{"compound": "one Ir atom on free-standing graphene with a six-atom hole (one ring) whose 6 rim atoms are replaced by N", "system": "where it lands", "method": "r2SCAN+rVV10", "remark": "the spin state depends on the k-mesh", "Hirshfeld magnetic moment of Ir [Bohr magnetons]": 0.00, "total spin moment of the cell [Bohr magnetons]": 0}